Simulation summary

According to r²SCAN+rVV10, averaged at 300 K, calcium indium tin hydride (CaInSnH) (space group P3m1) has a ⟨mh*⟩ of 0.16 m0.